Calculations on monoclinic (P21/c) Hf0.5Zr0.5O2 with Al on 3.12% of the cation sites and Ta on 3.12% of the cation sites (stress-free, one quasi-random Hf15Zr15AlTaO64 cell) with r2SCAN+rVV10 (remark: not checked against measurements) yield a mean high-frequency relative permittivity of 4.73.

Calculations on Ta(Hf) substitutional point defect at the 180° domain wall with (010) wall plane in FE orthorhombic Pca2_1 HfO₂ (tetragonal motif maintained across the boundary, polar layers not offset, defect with charge +1 at (0, 0, 0) in the paraelectric parent cell, 53 Å² of boundary per defect) with r2SCAN+rVV10 yield a d_min(Ta) at the lowest-energy domain-wall site of 1.91 Å, a Bader partial charge of the tantalum atom at its most favorable site at the domain wall of 3.05 e, a d_min(Ta) in the preferred domain of 1.92 Å and a net atomic charge of Ta from Bader analysis, preferred domain of 3.05 e.

With harmonic transition-state theory on r2SCAN+rVV10//rev-vdW-DF2, we obtain for the adsorbed-state conversion of Ti(NH₃)Cl₂ into Ti(HCl)(NH₂)Cl on (100)-oriented TiN with nitrogen/titanium surface termination (remark: the same calculation in rev-vdW-DF2 missed its lab check on barriers) a log10(kf/s⁻¹) at 200 °C of -3.3, a log10(kf/s⁻¹) at 300 °C of -0.4, a log10(kf/s⁻¹) at 400 °C of 1.7 and a decadic logarithm of the backward rate coefficient in s⁻¹ at 300 °C of 12.1.

With HSE06, we obtain for interstitial H in amorphous Ga-Zn-O with an Ga/Zn atomic ratio of 5/1 (mean across sites) (remark: a learned potential made the glass; not checked against measurements; the RPA puts such levels lower in energy; some of its traps are shallow in r2SCAN, and may ionise in a larger cell) a (−/+) defect level below the bottom of the conduction band of -0.19 eV and a (+1/-1) charge transition level below the conduction band minimum, after any downhill hop in each charge state of -0.17 eV.